Computed values

* In4PAs3 (space group R3m, #160), neutral P antisite on the As site (P_As) (site 1 of 3), 32-atom cell: PBE average outward displacement of the defect's nearest neighbors -0.058 Å, maximum atomic displacement in the host lattice 0.076 Å
* strontium titanium tin oxide (Sr2TiSnO6) (space group P4/mmm, #123): PBEsol ρ_calc 5.774 g cm⁻³, mean NN distance 2.128 Å, lattice parameter a 5.617 Å, cell length c 3.991 Å, mean bond length at the Sr site for 12-fold coordination 2.813 Å
* Ge2Si3 (space group C2/m, #12): PBEsol lattice parameter a 12.97 Å, unit cell dimension b 3.920 Å, cell length c 9.576 Å
* Zr2SnGeSi2N8 (space group Pm): MS2 (remark: doubtful: it includes the strain energy of another functional's geometry) Sn3GeSi2N8–Zr3GeSi2N8 mixing energy (Pm endmembers as reference) -7.694 meV/atom
* Ti2CN (space group R-3m, #166), (10-10) face, 3.5 Å film: PBE DOS near E_F (about ±0.2 eV) 0.370 states/eV per atom
* GaSc3B2N6 (space group Cm, #8): PET-OMAD-S (machine-learned potential) mean atomic volume 11.2 Å^3/atom
* WMoGeSi3 (space group Amm2), (010) surface, 4.6 Å film: PBEsol (remark: doubtful) DOS near E_F (about ±0.2 eV) 0.732 states/eV per atom
* K2Te (space group Immm), Bi substituting for Te, under +1% of biaxial strain in the (110) plane, 1 in 8: PBE lattice parameter a 5.801 Å, unit cell dimension b 5.885 Å, cell length c 8.322 Å, mean distance between the dopant and its 8 nearest neighbours 3.657 Å, per-atom volume change ΔV/V_0 0.738 %